First-principles data

* InGa4P5 (R3m), -1% uniaxial strain along [0001]: optB88-vdW calculated band gap 1.06 eV
* ordered Hg0.6Zn0.4Se0.2Te0.8 (R3m, rhombohedral): HISS+SOC calculated band gap 0.24 eV
* K2MgSnS4 (I-42m, tetragonal): r2SCAN (remark: without LO-TO splitting) top optical phonon 374 cm⁻¹
* A15 V3Sb (Pm-3n, cubic): r2SCAN+SOC energy of formation -0.28 eV per atom
* ScNb2Mg (P4/mmm, tetragonal): BEEF-vdW energy of formation 0.20 eV per atom
* LiCu2Si (Fm-3m), at 5 GPa: PBEsol density of states within about 0.2 eV of the Fermi level 0.214 states/eV per atom, mean Fermi velocity 10.90 10⁵ m/s, shear modulus (Hill average) 69.71 GPa, Young's modulus (Hill average) 179.6 GPa, elastic constant C11 181.8 GPa, elastic constant C12 121.0 GPa
* WRu4Al3 (I4/mmm, tetragonal): SevenNet-l3i5 (machine-learned potential) lowest optical phonon at the zone centre (negative if imaginary) 68.45 cm⁻¹
* NiAl4 (R-3m, rhombohedral): LAK density of states within about 0.2 eV of the Fermi level 0.349 states/eV per atom
* NaSrScF6 (P312, trigonal): PBEsol lowest optical phonon at the zone centre (negative if imaginary) 72.47 cm⁻¹, mean electronic relative permittivity 2.141, long-wavelength refractive index (mean over directions) 1.463, birefringence (extraordinary less ordinary index) -0.009
* Li2HgSiTe4 (I-42m, tetragonal): LDA (VWN) calculated smallest direct gap 0.724 eV
* Ti2MnVPt4 (Cmmm, orthorhombic): r2SCAN (remark: without LO-TO splitting) top optical phonon 282 cm⁻¹
* BaSrMgB2S6 (Cm), -2% biaxial strain in the (100) plane: r2SCAN longest distance from B to its first shell of neighbours 1.819 Å, strain normal to the (100) plane 1.479 %
* CuAg3 (Pm-3m): EAM (force field) volume 16.0 Å³ per atom
* MnAlF5 (Immm): CHGNet 0.3.0 (machine-learned potential) (remark: without LO-TO splitting) top optical phonon 564 cm⁻¹
* KGaS2 (I4/mcm, tetragonal): r2SCAN (remark: doubtful) mean electron mass 0.44 electron masses
* Li2Pd3Zn (P4/mmm, tetragonal): PBEsol bulk modulus 105 GPa
* BaBeAsH (P3m1): r2SCAN highest zone-centre vibration of the computed cell 1523 cm⁻¹
* Ti3Zn2Cd (Cmmm, orthorhombic), in the Ti3Zn2Ga lattice: PBEsol net moment 0.02 μB per atom
* Au2In2Sb (P-3m1, trigonal): r2SCAN lowest optical phonon at the zone centre (negative if imaginary) 47.81 cm⁻¹
* ordered Hf0.75Zr0.25N (Pmmm, orthorhombic): MACE-MPA-0 (machine-learned potential) bulk modulus 272 GPa
* TiAl (Pmma, orthorhombic): r2SCAN volume 16.0 Å³ per atom
* MnPtBr6 (R-3, rhombohedral): PBEsol (remark: not the ground state) mean electron mass 1.08 electron masses
* ordered Mg0.4Cd0.4Zn0.2Te (R3m, rhombohedral), shear strain of +3.38% between the [0001] and [1-100] directions: HSE06 calculated smallest direct gap 2.022 eV
* MgCd2Zn3O6 (P3m1, trigonal): MACE-MPA-0 (machine-learned potential) (remark: without LO-TO splitting) top optical phonon 550 cm⁻¹